[r²SCAN] RhWV2 [P4/mmm], (110) surface, t_film = 4.3 Å: E_vac − EF = 4.5 eV
[GGA-PBEsol] TiSn2TaS8, sheet: E_vac − EF = 5.8 eV
[SG4] Zn3Mo [P63/mmc], (0001) surface, t_film = 6.6 Å: E_vac − EF = 4.4 eV
[rMS-RPBEl] GaMoTa2 [P4/mmm], (110) surface, t_film = 4.7 Å: E_vac − EF = 4.7 eV
[vdW-DF2] Sn2Pd4Ca3 [C2/m], (010) surface, t_film = 9.0 Å: E_vac − EF = 4.2 eV
[LDA] NiPt2Ti3Ge3 [P3m1], (11-20) surface, t_film = 6.2 Å: E_vac − EF = 4.3 eV
[vdW-DF-cx] Ni3Rh [Pm-3m], (111) surface, t_film = 6.2 Å: E_vac − EF = 4.9 eV
[rev-vdW-DF2] Rh4VMg3 [R-3m], (10-10) surface, t_film = 3.7 Å: E_vac − EF = 4.0 eV
[r²SCAN] Zr2HfN [R-3m], (11-20) surface, t_film = 6.4 Å: E_vac − EF = 3.1 eV
[rVV10] SnPbSe2 [R3m], ultrathin sheet, 2L (remark: doubtful): E_vac − EF = 5.5 eV
[HSE] Al2BP2As [I-4m2], (100) surface, t_film = 5.5 Å (remark: doubtful): E_vac − EF = 5.4 eV
[AM05] Nb2HfSb [Cmcm], (001) surface, t_film = 3.6 Å: E_vac − EF = 3.3 eV
[HSE12] Al2GaNiPd2Hf3, (010) thin film, approximately 12 Å in thickness, {10-10}-oriented in the parent hexagonal frame, platinum in place of the outermost palladium: E_vac − EF = 4.3 eV
[LDA] AlZn [P4/nmm], (100) surface, t_film = 12.7 Å: E_vac − EF = 4.3 eV
[r²SCAN] GaAu2BaSi [P4/nmm], (100) surface, t_film = 4.5 Å (remark: doubtful): E_vac − EF = 2.8 eV
[r²SCAN] Ru6V5Si [Cmmm], (010) surface, t_film = 19.0 Å: E_vac − EF = 4.8 eV
[HSE] PdCo2La6, (11-20) thin film, approximately 14 Å in thickness, {10-10}-oriented in the parent hexagonal frame, yttrium in place of the outermost lanthanum: E_vac − EF = 2.8 eV
[GGA-PBEsol] PtSi2 [Pnnm], (100) surface, t_film = 11.3 Å: E_vac − EF = 4.9 eV
[r2SCAN+rVV10] Sn3Co2 [P63/mmc], (0001) surface, t_film = 6.3 Å: E_vac − EF = 4.3 eV
[N12] Mo2NbS5Se [Cm], ultrathin sheet, 1-layer-thick film (remark: doubtful): E_vac − EF = 5.5 eV
[r²SCAN] Al3CuRu2 [P4/nmm], (100) surface, t_film = 6.3 Å: E_vac − EF = 4.9 eV
[r²SCAN] Pd4Au5, (001) film, about 12 Å thick ({100} on the underlying cubic axes), with Zn for the outermost Au: E_vac − EF = 4.8 eV
[GGA-PBEsol] MnIr2Al4 [R-3m], (0001) surface, 13.4 Å film: E_vac − EF = 4.2 eV
[r2SCAN+SOC] WTaN [P4/nmm], (100) surface, t_film = 6.1 Å: E_vac − EF = 3.9 eV